{"compound": "O vacancy in the vicinity of the a-InGaZnO₄/a-SiO₂ interface", "system": "in the amorphous InGaZnO₄, 2.2 Å away from interface 1", "method": "r²SCAN", "remark": "one site in one model; shallow levels aren't counted; a lower structure may be missing", "lowest-formation-energy charge state across the whole amorphous InGaZnO₄ band gap [e]": 2}
{"compound": "O vacancy in the vicinity of the a-InGaZnO₄/a-Al₂O₃ interface", "system": "in the amorphous Al₂O₃, 5.1 Å away from interface 2", "method": "HSE06", "remark": "one site in one model; shallow levels aren't counted; includes a wider rearrangement of the stack; a lower structure may be missing", "lowest-formation-energy charge state across the whole amorphous InGaZnO₄ band gap [e]": 2}